Relaxed structures from a DFT study of a Ga vacancy near the interface of pseudomorphic Al0.25Ga0.75N on GaN(0001)

They can include metastable forms and reference structures, such as a clean host or a free molecule. Learned potentials proposed many of the starting structures, and made any amorphous part.

A periodic cell (Al20Ga139N160, charge +2, net moment 3 μB), relaxed in r2SCAN:
319
Lattice="12.7344 0 0 0 11.0283 0 0 0 25.7721" pbc="T T T"
N 3.183 1.837 0.673
N 6.366 1.839 0.716
N 9.55 1.838 0.672
N 12.733 1.838 0.719
N 1.589 4.594 0.712
N 4.776 4.593 0.718
N 7.956 4.594 0.717
N 11.142 4.594 0.719
N 3.183 7.354 0.718
N 6.366 7.352 0.673
N 9.549 7.354 0.718
N 12.733 7.352 0.673
N 1.592 10.107 0.718
N 4.773 10.107 0.717
N 7.959 10.108 0.716
N 11.139 10.108 0.717
Ga 1.597 0.92 1.343
Ga 4.771 0.921 1.341
Ga 7.963 0.921 1.34
Ga 11.135 0.921 1.342
Ga 3.183 3.669 1.341
Ga 9.549 3.669 1.342
Ga 1.586 6.435 1.341
Ga 4.781 6.436 1.342
Ga 7.953 6.436 1.342
Ga 11.146 6.436 1.343
Ga -0.001 9.184 1.343
Ga 6.367 9.184 1.341
Ga 0 3.676 1.353
Ga 6.367 3.675 1.353
Ga 3.184 9.19 1.354
Ga 9.549 9.19 1.353
N 1.591 0.92 3.297
N 4.771 0.92 3.296
N 7.958 0.92 3.296
N 11.138 0.92 3.297
N 3.181 3.674 3.296
N 6.364 3.676 3.304
N 9.548 3.674 3.297
N 12.732 3.676 3.303
N 1.587 6.434 3.296
N 4.774 6.434 3.296
N 7.954 6.434 3.297
N 11.142 6.434 3.297
N 3.181 9.19 3.304
N 6.365 9.188 3.296
N 9.548 9.19 3.304
N 12.732 9.188 3.297
Ga 3.18 1.838 3.938
Ga 6.363 1.837 3.934
Ga 9.547 1.838 3.938
Ga 12.73 1.837 3.934
Ga 1.589 4.596 3.935
Ga 4.771 4.595 3.934
Ga 7.956 4.596 3.935
Ga 11.138 4.595 3.934
Ga 3.179 7.351 3.934
Ga 6.363 7.352 3.937
Ga 9.547 7.351 3.934
Ga 12.731 7.352 3.938
Ga 1.587 10.11 3.935
Ga 4.773 10.11 3.934
Ga 7.954 10.11 3.934
Ga 11.139 10.11 3.935
N -0.001 1.838 5.887
N 3.183 1.838 5.889
N 6.366 1.837 5.887
N 9.55 1.838 5.889
N 1.591 4.595 5.888
N 4.774 4.595 5.887
N 7.958 4.595 5.887
N 11.142 4.595 5.887
N -0.001 7.352 5.889
N 3.183 7.351 5.887
N 6.366 7.352 5.889
N 9.55 7.351 5.887
N 1.591 10.109 5.888
N 4.775 10.109 5.887
N 7.958 10.109 5.886
N 11.142 10.109 5.887
Ga 1.592 0.918 6.527
Ga 4.777 0.918 6.527
Ga 7.959 0.918 6.527
Ga 11.144 0.918 6.527
Ga 0.001 3.676 6.527
Ga 3.184 3.676 6.527
Ga 6.368 3.675 6.527
Ga 9.552 3.676 6.527
Ga 1.593 6.432 6.527
Ga 4.776 6.432 6.527
Ga 7.96 6.432 6.526
Ga 11.143 6.432 6.527
Ga 0.001 9.19 6.527
Ga 3.185 9.19 6.527
Ga 6.368 9.19 6.527
Ga 9.551 9.19 6.527
N 1.59 0.919 8.478
N 4.774 0.919 8.477
N 7.957 0.919 8.477
N 11.141 0.919 8.477
N 3.181 3.676 8.478
N 6.365 3.676 8.479
N 9.549 3.676 8.477
N 12.733 3.676 8.48
N 1.59 6.433 8.478
N 4.773 6.433 8.478
N 7.957 6.433 8.476
N 11.14 6.433 8.478
N 3.182 9.19 8.479
N 6.365 9.191 8.477
N 9.548 9.191 8.479
N 12.732 9.19 8.477
Ga 3.181 1.838 9.116
Ga 6.364 1.837 9.118
Ga 9.547 1.838 9.115
Ga 12.73 1.837 9.119
Ga 1.589 4.596 9.119
Ga 4.771 4.596 9.118
Ga 7.957 4.596 9.117
Ga 11.138 4.596 9.118
Ga 3.18 7.351 9.118
Ga 6.364 7.353 9.115
Ga 9.547 7.352 9.117
Ga 12.731 7.353 9.116
Ga 1.587 10.11 9.117
Ga 4.774 10.11 9.118
Ga 7.954 10.11 9.119
Ga 11.14 10.11 9.118
N 3.183 1.838 11.066
N 6.367 1.835 11.069
N 9.548 1.838 11.064
N 12.732 1.836 11.071
N 1.593 4.596 11.072
N 4.772 4.596 11.071
N 7.96 4.597 11.069
N 11.139 4.596 11.071
N 3.182 7.35 11.071
N -0.001 7.352 11.066
N 6.367 7.353 11.063
N 9.548 7.35 11.068
N 1.588 10.11 11.068
N 4.777 10.11 11.069
N 7.955 10.111 11.07
N 11.143 10.11 11.069
Ga 1.593 0.918 11.707
Ga 4.775 0.919 11.709
Ga 7.96 0.919 11.711
Ga 11.138 0.919 11.708
Ga -0.001 3.676 11.699
Ga 3.184 3.674 11.709
Ga 6.368 3.675 11.698
Ga 9.548 3.673 11.708
Ga 1.59 6.435 11.709
Ga 4.779 6.435 11.706
Ga 7.957 6.434 11.71
Ga 11.142 6.435 11.706
Ga -0.001 9.19 11.709
Ga 3.183 9.191 11.697
Ga 6.367 9.188 11.711
Ga 9.549 9.19 11.7
N 6.368 3.675 13.642
N 3.183 9.192 13.642
N 9.548 9.191 13.645
N 1.622 0.933 13.663
N 4.745 0.936 13.666
N 7.988 0.937 13.669
N 11.107 0.936 13.666
N 3.182 3.64 13.672
N 9.547 3.639 13.665
N -0.001 3.676 13.651
N 1.56 6.451 13.672
N 4.808 6.453 13.663
N 7.927 6.451 13.668
N 11.169 6.453 13.663
N 6.367 9.155 13.668
N 12.732 9.156 13.666
Al 3.183 1.831 14.263
Ga 6.366 1.838 14.284
Al 9.548 1.838 14.271
Ga 12.732 1.829 14.271
Ga 1.592 4.596 14.272
Ga 4.781 4.598 14.274
Ga 7.957 4.596 14.283
Ga 11.133 4.599 14.271
Ga 3.189 7.356 14.274
Al 6.368 7.354 14.27
Ga 9.547 7.354 14.283
Al 12.727 7.355 14.263
Ga 1.59 10.107 14.283
Ga 4.775 10.109 14.282
Ga 7.957 10.11 14.284
Ga 11.139 10.109 14.283
N 3.18 1.829 16.156
N 9.551 1.84 16.168
N 0.001 1.865 16.228
N 6.365 1.874 16.242
N 4.811 4.582 16.229
N 7.927 4.578 16.24
N 11.167 4.583 16.227
N 3.19 7.389 16.229
N 6.368 7.353 16.166
N 9.549 7.389 16.242
N 12.726 7.354 16.156
N 1.621 10.088 16.243
N 4.744 10.09 16.24
N 7.988 10.094 16.241
N 11.108 10.092 16.24
N 1.562 4.578 16.262
Ga 1.597 0.919 16.838
Ga 4.77 0.919 16.839
Ga 7.964 0.924 16.844
Ga 11.134 0.922 16.839
Ga 3.189 3.666 16.804
Al 6.367 3.676 16.835
Ga 9.548 3.671 16.839
Al 12.725 3.671 16.785
Ga 1.585 6.443 16.804
Ga 4.784 6.438 16.835
Ga 7.952 6.437 16.841
Ga 11.144 6.438 16.838
Al 3.184 9.189 16.835
Ga 6.368 9.184 16.841
Al 9.547 9.192 16.838
Ga 12.729 9.184 16.839
N 3.408 3.507 18.724
N 12.526 3.556 18.663
N 6.376 3.675 18.732
N 1.557 6.711 18.725
N 3.188 9.197 18.734
N 9.546 9.192 18.733
N 1.623 0.927 18.804
N 4.753 0.923 18.801
N 7.993 0.94 18.803
N 11.104 0.935 18.802
N 9.543 3.641 18.802
N 4.817 6.457 18.801
N 7.925 6.453 18.802
N 11.164 6.457 18.803
N 6.372 9.151 18.802
N 12.722 9.166 18.802
Ga 0.007 1.798 19.435
Al 3.186 1.77 19.432
Ga 6.372 1.843 19.41
Al 9.548 1.841 19.409
Ga 4.821 4.623 19.43
Ga 7.954 4.6 19.413
Ga 11.112 4.623 19.435
Ga 3.23 7.374 19.43
Al 6.377 7.358 19.41
Ga 9.536 7.366 19.412
Al 12.675 7.385 19.432
Ga 1.594 10.093 19.413
Ga 4.785 10.097 19.413
Ga 7.963 10.111 19.41
Ga 11.12 10.109 19.413
N 3.18 1.826 21.306
N 9.549 1.839 21.299
N 6.366 7.352 21.299
N 12.723 7.355 21.307
N 6.365 1.877 21.368
N 12.731 1.864 21.376
N 4.815 4.581 21.373
N 7.924 4.578 21.369
N 11.164 4.58 21.376
N 3.191 7.394 21.373
N 9.548 7.39 21.37
N 1.623 10.088 21.37
N 4.744 10.088 21.369
N 7.99 10.091 21.368
N 11.104 10.088 21.369
N 1.559 4.576 21.612
Ga 1.595 0.916 21.991
Ga 4.779 0.915 21.981
Ga 7.963 0.921 21.975
Ga 11.122 0.914 21.981
Ga 3.224 3.645 21.979
Al 12.682 3.646 21.991
Al 6.374 3.673 21.98
Ga 9.536 3.665 21.981
Ga 4.788 6.441 21.989
Ga 7.95 6.438 21.979
Ga 11.139 6.439 21.991
Ga 1.585 6.484 21.979
Al 3.186 9.198 21.981
Ga 6.37 9.181 21.978
Al 9.545 9.189 21.978
Ga 12.728 9.192 21.983
N 1.624 0.936 23.939
N 4.74 0.937 23.933
N 7.992 0.939 23.93
N 11.104 0.938 23.934
N 3.188 3.632 23.938
N 9.547 3.636 23.934
N 6.366 3.676 23.869
N 12.724 3.671 23.879
N 1.555 6.46 23.938
N 4.809 6.453 23.938
N 7.922 6.452 23.933
N 11.173 6.454 23.939
N 6.366 9.149 23.932
N 3.182 9.191 23.87
N 9.548 9.19 23.869
N 12.731 9.151 23.934
Al 3.184 1.831 24.549
Ga 6.367 1.841 24.536
Al 9.547 1.837 24.546
Ga 12.731 1.833 24.544
Ga 1.586 4.592 24.533
Ga 4.784 4.594 24.541
Ga 7.952 4.594 24.538
Ga 11.136 4.596 24.544
Ga 3.187 7.36 24.541
Al 6.368 7.353 24.547
Ga 9.545 7.359 24.539
Al 12.727 7.356 24.55
Ga 1.594 10.103 24.54
Ga 4.772 10.106 24.538
Ga 7.96 10.108 24.535
Ga 11.133 10.106 24.538

A periodic cell (Al20Ga139N160, charge +1), relaxed in r2SCAN:
319
Lattice="12.7344 0 0 0 11.0283 0 0 0 25.7721" pbc="T T T"
N -0.001 1.839 0.718
N 3.183 1.838 0.672
N 6.366 1.84 0.716
N 9.55 1.838 0.671
N 1.589 4.594 0.712
N 4.776 4.594 0.718
N 7.956 4.594 0.717
N 11.143 4.594 0.718
N -0.001 7.353 0.672
N 3.183 7.354 0.718
N 6.367 7.352 0.672
N 9.549 7.354 0.718
N 1.592 10.108 0.718
N 4.773 10.108 0.717
N 7.959 10.109 0.715
N 11.14 10.108 0.717
Ga 1.596 0.922 1.348
Ga 4.77 0.922 1.347
Ga 7.963 0.922 1.346
Ga 11.134 0.922 1.347
Ga 3.182 3.67 1.346
Ga 9.548 3.669 1.347
Ga 1.585 6.436 1.346
Ga 4.78 6.437 1.347
Ga 7.952 6.436 1.347
Ga 11.146 6.437 1.347
Ga 6.367 9.184 1.346
Ga 12.733 9.185 1.348
Ga -0.001 3.676 1.358
Ga 6.367 3.675 1.359
Ga 3.183 9.191 1.359
Ga 9.549 9.191 1.358
N 1.592 0.92 3.298
N 4.772 0.92 3.297
N 7.959 0.92 3.297
N 11.139 0.92 3.298
N -0.001 3.676 3.304
N 3.182 3.674 3.297
N 6.366 3.676 3.305
N 9.549 3.674 3.298
N 1.589 6.434 3.297
N 4.776 6.434 3.298
N 7.956 6.434 3.298
N 11.143 6.434 3.298
N 3.182 9.19 3.306
N 6.366 9.188 3.297
N 9.549 9.19 3.305
N 12.733 9.188 3.298
Ga 3.183 1.838 3.94
Ga 6.366 1.837 3.937
Ga 9.549 1.838 3.941
Ga 12.733 1.837 3.937
Ga 1.591 4.595 3.938
Ga 4.773 4.595 3.937
Ga 7.959 4.596 3.937
Ga 11.141 4.595 3.937
Ga -0.001 7.352 3.941
Ga 3.182 7.351 3.937
Ga 6.366 7.352 3.94
Ga 9.549 7.351 3.937
Ga 1.59 10.11 3.938
Ga 4.775 10.11 3.937
Ga 7.957 10.11 3.937
Ga 11.142 10.11 3.937
N -0.001 1.838 5.89
N 3.182 1.838 5.892
N 6.366 1.838 5.89
N 9.55 1.838 5.892
N 1.591 4.595 5.89
N 4.774 4.595 5.89
N 7.958 4.595 5.89
N 11.141 4.595 5.89
N -0.001 7.352 5.892
N 3.182 7.351 5.89
N 6.366 7.352 5.892
N 9.55 7.352 5.89
N 1.59 10.11 5.89
N 4.774 10.109 5.89
N 7.957 10.109 5.889
N 11.142 10.109 5.89
Ga 1.59 0.919 6.526
Ga 4.774 0.919 6.526
Ga 7.957 0.918 6.526
Ga 11.142 0.919 6.526
Ga 3.182 3.676 6.527
Ga 6.366 3.676 6.526
Ga 9.549 3.676 6.526
Ga 12.733 3.676 6.526
Ga 1.591 6.433 6.527
Ga 4.774 6.433 6.526
Ga 7.958 6.433 6.526
Ga 11.141 6.433 6.526
Ga 3.182 9.19 6.526
Ga 6.366 9.191 6.526
Ga 9.549 9.19 6.526
Ga 12.733 9.191 6.526
N 1.59 0.919 8.481
N 4.774 0.919 8.48
N 7.957 0.919 8.48
N 11.141 0.919 8.48
N 3.182 3.676 8.481
N 6.366 3.676 8.482
N 9.549 3.676 8.48
N 12.733 3.676 8.483
N 1.591 6.433 8.481
N 4.774 6.433 8.481
N 7.958 6.433 8.479
N 11.141 6.433 8.481
N 3.182 9.19 8.482
N 6.366 9.191 8.48
N 9.549 9.19 8.482
N 12.733 9.19 8.48
Ga 3.183 1.838 9.112
Ga 6.366 1.836 9.114
Ga 9.549 1.838 9.111
Ga 12.733 1.837 9.115
Ga 1.591 4.595 9.115
Ga 4.773 4.595 9.114
Ga 7.959 4.596 9.114
Ga 11.14 4.595 9.115
Ga 3.182 7.351 9.114
Ga 6.366 7.353 9.111
Ga 9.549 7.351 9.114
Ga 12.733 7.352 9.112
Ga 1.589 10.109 9.113
Ga 4.776 10.11 9.114
Ga 7.956 10.11 9.115
Ga 11.142 10.109 9.114
N 3.183 1.838 11.068
N 6.366 1.835 11.072
N 9.549 1.838 11.066
N 12.732 1.835 11.074
N 1.593 4.596 11.075
N 4.772 4.596 11.073
N 7.96 4.597 11.071
N 11.139 4.596 11.073
N 3.182 7.349 11.073
N -0.001 7.352 11.068
N 6.367 7.353 11.066
N 9.548 7.35 11.071
N 1.588 10.11 11.07
N 4.777 10.11 11.072
N 7.955 10.111 11.072
N 11.143 10.11 11.071
Ga 1.592 0.918 11.702
Ga 4.774 0.919 11.704
Ga 7.959 0.919 11.706
Ga 11.137 0.919 11.703
Ga 3.183 3.674 11.704
Ga 6.367 3.675 11.693
Ga 9.547 3.673 11.703
Ga 12.732 3.676 11.694
Ga 1.589 6.435 11.704
Ga 4.777 6.435 11.702
Ga 7.956 6.434 11.705
Ga 11.141 6.435 11.701
Ga 3.183 9.191 11.693
Ga 6.366 9.188 11.706
Ga 9.548 9.19 11.695
Ga 12.732 9.19 11.704
N 6.367 3.675 13.644
N 3.182 9.191 13.644
N 9.548 9.19 13.645
N 1.622 0.933 13.665
N 4.745 0.935 13.668
N 7.988 0.937 13.67
N 11.107 0.935 13.667
N 3.182 3.64 13.673
N 9.547 3.639 13.667
N 12.733 3.676 13.651
N 1.56 6.451 13.672
N 4.808 6.452 13.665
N 7.927 6.451 13.669
N 11.169 6.453 13.664
N 6.366 9.155 13.669
N 12.732 9.156 13.667
Al 3.183 1.832 14.26
Ga 6.366 1.838 14.28
Al 9.548 1.838 14.267
Ga 12.732 1.829 14.267
Ga 1.592 4.595 14.266
Ga 4.78 4.598 14.27
Ga 7.957 4.596 14.278
Ga 11.134 4.599 14.267
Ga 3.188 7.355 14.27
Al 6.368 7.353 14.267
Ga 9.547 7.354 14.279
Al 12.728 7.354 14.259
Ga 1.59 10.107 14.279
Ga 4.775 10.108 14.278
Ga 7.957 10.11 14.28
Ga 11.139 10.108 14.278
N 3.18 1.83 16.157
N 9.551 1.84 16.166
N 0.001 1.865 16.228
N 6.364 1.874 16.242
N 4.809 4.582 16.231
N 7.926 4.578 16.24
N 11.167 4.583 16.227
N 3.188 7.387 16.231
N 6.367 7.353 16.165
N 9.548 7.389 16.241
N 12.726 7.353 16.156
N 1.62 10.087 16.242
N 4.743 10.089 16.24
N 7.988 10.094 16.241
N 11.109 10.091 16.24
N 1.562 4.577 16.258
Ga 1.596 0.918 16.836
Ga 4.769 0.919 16.836
Ga 7.963 0.923 16.841
Ga 11.134 0.921 16.836
Ga 3.186 3.667 16.802
Al 6.366 3.676 16.833
Ga 9.548 3.671 16.836
Al 12.726 3.672 16.781
Ga 1.585 6.439 16.802
Ga 4.784 6.438 16.834
Ga 7.952 6.437 16.839
Ga 11.143 6.438 16.836
Al 3.183 9.188 16.833
Ga 6.368 9.184 16.839
Al 9.547 9.192 16.836
Ga 12.729 9.184 16.836
N 3.399 3.511 18.727
N 12.534 3.561 18.663
N 6.375 3.675 18.731
N 1.556 6.701 18.727
N 3.188 9.195 18.733
N 9.546 9.192 18.732
N 1.623 0.926 18.802
N 4.752 0.924 18.8
N 7.993 0.941 18.802
N 11.105 0.936 18.8
N 9.544 3.642 18.8
N 4.817 6.457 18.8
N 7.924 6.453 18.801
N 11.164 6.457 18.802
N 6.372 9.151 18.8
N 12.722 9.164 18.8
Ga 0.008 1.799 19.433
Al 3.184 1.771 19.432
Ga 6.371 1.843 19.41
Al 9.548 1.841 19.408
Ga 4.818 4.622 19.43
Ga 7.954 4.6 19.412
Ga 11.114 4.624 19.433
Ga 3.229 7.373 19.43
Al 6.377 7.358 19.409
Ga 9.536 7.367 19.411
Al 12.675 7.383 19.432
Ga 1.593 10.092 19.412
Ga 4.784 10.097 19.413
Ga 7.963 10.111 19.409
Ga 11.12 10.109 19.412
N 3.181 1.827 21.305
N 9.549 1.84 21.296
N 6.366 7.352 21.297
N 12.723 7.355 21.305
N 6.366 1.877 21.366
N 12.731 1.865 21.373
N 4.816 4.581 21.372
N 7.924 4.579 21.366
N 11.165 4.58 21.373
N 3.192 7.395 21.372
N 9.548 7.39 21.368
N 1.623 10.088 21.368
N 4.745 10.089 21.367
N 7.99 10.091 21.366
N 11.104 10.089 21.367
N 1.562 4.578 21.599
Ga 1.596 0.916 21.992
Ga 4.779 0.915 21.983
Ga 7.964 0.921 21.977
Ga 11.123 0.915 21.983
Ga 3.224 3.646 21.98
Al 12.684 3.648 21.988
Al 6.375 3.674 21.981
Ga 9.537 3.665 21.982
Ga 4.788 6.441 21.991
Ga 7.951 6.438 21.981
Ga 11.139 6.44 21.992
Ga 1.585 6.484 21.981
Al 3.187 9.198 21.983
Ga 6.37 9.182 21.98
Al 9.545 9.19 21.979
Ga 12.728 9.193 21.985
N 1.625 0.937 23.936
N 4.741 0.938 23.931
N 7.993 0.94 23.929
N 11.105 0.939 23.932
N 3.189 3.632 23.935
N 9.548 3.636 23.931
N 6.367 3.676 23.868
N 12.727 3.672 23.874
N 1.556 6.46 23.936
N 4.81 6.454 23.936
N 7.923 6.453 23.931
N 11.174 6.454 23.937
N 6.367 9.15 23.931
N 3.183 9.191 23.869
N 9.549 9.19 23.868
N 12.732 9.152 23.933
Ga 6.368 1.842 24.542
Al 9.548 1.838 24.55
Ga 12.732 1.834 24.547
Ga 1.588 4.593 24.538
Ga 4.785 4.595 24.546
Ga 7.953 4.594 24.543
Ga 11.138 4.596 24.547
Ga 3.188 7.361 24.546
Ga 9.546 7.36 24.544
Ga 1.595 10.104 24.546
Ga 4.773 10.106 24.543
Ga 7.962 10.108 24.54
Ga 11.134 10.106 24.544
Al 3.185 1.831 24.553
Al 6.369 7.354 24.551
Al 12.728 7.356 24.553

A periodic cell (Al20Ga139N160, charge -3), relaxed in r2SCAN:
319
Lattice="12.7344 0 0 0 11.0283 0 0 0 25.7721" pbc="T T T"
N 3.182 1.828 0.675
N 6.365 1.839 0.717
N 9.546 1.837 0.673
N 12.73 1.83 0.724
N 1.586 4.592 0.668
N 4.78 4.596 0.719
N 7.953 4.593 0.719
N 11.134 4.596 0.725
N 3.187 7.356 0.719
N 6.366 7.352 0.673
N 9.545 7.354 0.719
N 12.723 7.355 0.676
N 1.591 10.104 0.716
N 4.773 10.106 0.718
N 7.957 10.108 0.718
N 11.135 10.107 0.719
Ga 1.594 0.918 1.326
Ga 4.767 0.921 1.327
Ga 7.96 0.922 1.328
Ga 11.134 0.92 1.329
Ga 0.008 3.681 1.311
Ga 3.168 3.676 1.296
Ga 6.361 3.676 1.34
Ga 9.547 3.67 1.33
Ga 1.584 6.421 1.295
Ga 4.776 6.434 1.325
Ga 7.95 6.434 1.328
Ga 11.143 6.436 1.328
Ga 3.18 9.187 1.338
Ga 6.364 9.183 1.328
Ga 9.547 9.189 1.341
Ga 12.731 9.183 1.326
N 1.591 0.918 3.293
N 4.772 0.918 3.294
N 7.958 0.918 3.294
N 11.136 0.918 3.295
N 3.179 3.673 3.278
N 6.365 3.674 3.302
N 9.546 3.672 3.296
N 12.732 3.676 3.287
N 1.587 6.432 3.278
N 4.776 6.434 3.293
N 7.954 6.433 3.295
N 11.14 6.434 3.295
N 3.181 9.19 3.301
N 6.365 9.187 3.294
N 9.547 9.189 3.302
N 12.731 9.188 3.294
Ga 3.18 1.841 3.918
Ga 6.364 1.836 3.923
Ga 9.548 1.837 3.928
Ga 12.732 1.84 3.915
Ga 1.59 4.595 3.909
Ga 4.768 4.593 3.914
Ga 7.956 4.594 3.924
Ga 11.142 4.593 3.915
Ga 0.001 7.349 3.918
Ga 3.178 7.348 3.914
Ga 9.548 7.35 3.924
Ga 6.364 7.351 3.927
Ga 1.589 10.109 3.921
Ga 4.773 10.109 3.922
Ga 7.955 10.108 3.924
Ga 11.141 10.108 3.923
N 3.182 1.838 5.879
N 6.365 1.837 5.883
N 9.548 1.837 5.885
N 12.732 1.837 5.877
N 1.59 4.594 5.874
N 4.773 4.594 5.877
N 7.957 4.595 5.883
N 11.14 4.594 5.878
N 3.181 7.351 5.877
N 6.365 7.352 5.885
N 9.548 7.352 5.883
N 12.733 7.351 5.879
N 1.589 10.108 5.881
N 4.774 10.108 5.882
N 7.956 10.109 5.883
N 11.14 10.108 5.883
Ga 1.589 0.919 6.514
Ga 4.772 0.918 6.518
Ga 7.956 0.918 6.521
Ga 11.142 0.919 6.518
Ga -0.001 3.676 6.513
Ga 3.18 3.676 6.514
Ga 6.364 3.676 6.518
Ga 9.549 3.676 6.518
Ga 1.59 6.431 6.513
Ga 4.771 6.431 6.515
Ga 7.957 6.432 6.52
Ga 11.141 6.432 6.516
Ga 3.181 9.188 6.516
Ga 6.365 9.19 6.52
Ga 9.548 9.19 6.52
Ga 12.732 9.189 6.516
N 1.59 0.919 8.467
N 4.774 0.918 8.47
N 7.957 0.918 8.473
N 11.141 0.918 8.47
N 3.182 3.676 8.466
N 6.365 3.675 8.472
N 9.549 3.676 8.47
N 12.733 3.676 8.468
N 1.59 6.433 8.466
N 4.774 6.433 8.468
N 7.957 6.433 8.472
N 11.14 6.433 8.468
N 3.183 9.19 8.47
N 6.366 9.191 8.472
N 9.548 9.191 8.475
N 12.732 9.19 8.468
Ga -0.001 1.837 9.115
Ga 3.182 1.838 9.112
Ga 6.365 1.836 9.118
Ga 9.549 1.838 9.115
Ga 1.592 4.595 9.113
Ga 4.772 4.595 9.115
Ga 7.958 4.595 9.117
Ga 11.141 4.595 9.115
Ga -0.001 7.352 9.112
Ga 3.182 7.35 9.114
Ga 6.365 7.352 9.115
Ga 9.549 7.351 9.117
Ga 1.589 10.109 9.114
Ga 4.774 10.11 9.117
Ga 7.956 10.11 9.121
Ga 11.143 10.11 9.117
N -0.001 1.834 11.06
N 3.184 1.837 11.055
N 6.367 1.835 11.065
N 9.549 1.838 11.059
N 1.594 4.596 11.057
N 4.773 4.596 11.061
N 7.96 4.597 11.064
N 11.139 4.596 11.06
N 3.183 7.35 11.06
N 0 7.353 11.054
N 6.367 7.353 11.059
N 9.549 7.351 11.063
N 1.589 10.109 11.059
N 4.777 10.11 11.064
N 7.956 10.112 11.069
N 11.144 10.11 11.064
Ga 1.593 0.918 11.716
Ga 4.772 0.92 11.72
Ga 7.96 0.922 11.724
Ga 11.14 0.92 11.72
Ga 0.001 3.676 11.706
Ga 3.181 3.675 11.719
Ga 6.365 3.677 11.709
Ga 9.55 3.675 11.719
Ga 1.59 6.432 11.718
Ga 4.775 6.434 11.717
Ga 7.957 6.434 11.72
Ga 11.144 6.435 11.715
Ga 0 9.188 11.719
Ga 3.181 9.189 11.708
Ga 6.365 9.189 11.722
Ga 9.551 9.191 11.711
N 0 3.676 13.633
N 6.368 3.676 13.641
N 3.182 9.191 13.639
N 9.55 9.192 13.646
N 1.624 0.933 13.655
N 4.746 0.937 13.664
N 7.99 0.939 13.672
N 11.108 0.937 13.663
N 3.183 3.639 13.657
N 9.549 3.639 13.662
N 1.56 6.451 13.656
N 4.808 6.453 13.656
N 7.928 6.451 13.667
N 11.172 6.454 13.654
N -0.001 9.156 13.662
N 6.367 9.155 13.668
Ga 0.004 1.839 14.301
Al 3.18 1.84 14.289
Ga 6.363 1.842 14.31
Al 9.554 1.841 14.294
Ga 1.592 4.595 14.32
Ga 4.771 4.596 14.308
Ga 7.958 4.593 14.309
Ga 11.147 4.597 14.3
Ga 3.181 7.35 14.307
Al 0.001 7.35 14.288
Al 6.364 7.351 14.289
Ga 9.554 7.352 14.305
Ga 1.592 10.108 14.31
Ga 4.77 10.11 14.308
Ga 7.959 10.111 14.307
Ga 11.145 10.111 14.311
N 3.178 1.826 16.155
N 9.555 1.844 16.176
N 0.007 1.862 16.224
N 1.559 4.575 16.236
N 4.811 4.585 16.229
N 7.93 4.577 16.247
N 11.169 4.588 16.223
N 3.193 7.386 16.229
N 6.372 7.356 16.169
N 9.547 7.392 16.246
N 12.723 7.352 16.153
N 1.622 10.081 16.249
N 4.744 10.091 16.247
N 11.11 10.094 16.249
N 6.364 1.878 16.251
N 7.989 10.098 16.25
Ga 1.6 0.924 16.87
Ga 4.751 0.932 16.88
Ga 7.967 0.934 16.87
Ga 11.152 0.935 16.885
Al 0.006 3.677 16.9
Ga 3.164 3.674 16.934
Al 6.355 3.686 16.871
Ga 9.569 3.679 16.886
Ga 1.582 6.417 16.934
Ga 4.773 6.432 16.866
Ga 7.952 6.436 16.866
Ga 11.161 6.434 16.867
Ga 0.001 9.164 16.879
Al 3.181 9.175 16.871
Ga 6.363 9.183 16.866
Al 9.553 9.193 16.861
N 12.571 3.578 18.679
N 6.397 3.69 18.749
N 9.538 9.184 18.747
N 1.627 0.924 18.814
N 4.767 0.901 18.824
N 7.991 0.941 18.82
N 11.089 0.917 18.825
N 3.35 3.53 18.765
N 9.527 3.652 18.827
N 4.818 6.458 18.81
N 7.926 6.457 18.816
N 11.166 6.461 18.813
N 1.551 6.649 18.765
N 6.379 9.143 18.816
N 3.21 9.212 18.75
N 12.7 9.182 18.824
Ga 0.018 1.896 19.408
Al 3.188 1.858 19.404
Ga 6.354 1.863 19.406
Al 9.56 1.854 19.411
Ga 4.733 4.576 19.401
Ga 7.955 4.593 19.42
Ga 11.209 4.579 19.41
Al 0.024 7.346 19.405
Ga 3.147 7.329 19.401
Al 6.361 7.343 19.415
Ga 9.557 7.351 19.416
Ga 1.597 10.097 19.405
Ga 4.777 10.097 19.421
Ga 7.964 10.109 19.415
Ga 11.124 10.115 19.421
N 3.189 1.821 21.31
N 9.547 1.841 21.311
N 6.369 7.352 21.311
N 12.722 7.364 21.311
N 6.368 1.879 21.379
N 12.73 1.865 21.387
N 4.819 4.58 21.378
N 7.925 4.58 21.388
N 11.166 4.579 21.388
N 3.193 7.399 21.378
N 9.547 7.391 21.384
N 1.623 10.087 21.38
N 4.75 10.087 21.389
N 7.99 10.091 21.382
N 11.098 10.09 21.39
N 1.555 4.574 21.667
Ga 3.155 3.685 21.915
Ga 1.586 6.405 21.915
Ga 1.597 0.929 21.96
Ga 4.763 0.925 21.966
Ga 7.963 0.928 21.965
Ga 11.141 0.926 21.965
Al 0.018 3.685 21.962
Al 6.359 3.682 21.968
Ga 9.556 3.677 21.966
Ga 4.767 6.429 21.96
Ga 7.951 6.436 21.971
Ga 11.159 6.431 21.965
Ga -0.001 9.179 21.964
Al 3.181 9.183 21.966
Ga 6.364 9.179 21.971
Al 9.549 9.188 21.975
N 1.624 0.937 23.941
N 4.745 0.931 23.941
N 7.99 0.936 23.938
N 11.095 0.931 23.941
N 9.537 3.634 23.942
N 12.683 3.647 23.901
N 6.37 3.674 23.875
N 4.81 6.453 23.939
N 7.921 6.452 23.942
N 11.172 6.454 23.944
N 6.368 9.146 23.942
N 3.185 9.196 23.874
N 9.543 9.186 23.878
N 12.725 9.158 23.941
N 3.217 3.612 23.952
N 1.553 6.496 23.953
Ga 1.585 4.592 24.386
Al 3.185 1.838 24.532
Ga 6.362 1.843 24.52
Al 9.547 1.838 24.533
Ga 12.726 1.835 24.526
Ga 4.771 4.587 24.517
Ga 7.95 4.59 24.523
Ga 11.137 4.588 24.528
Al 6.361 7.347 24.535
Al 0.001 7.356 24.533
Ga 3.175 7.356 24.516
Ga 9.55 7.351 24.524
Ga 1.592 10.108 24.517
Ga 4.77 10.105 24.521
Ga 7.958 10.106 24.524
Ga 11.134 10.107 24.522
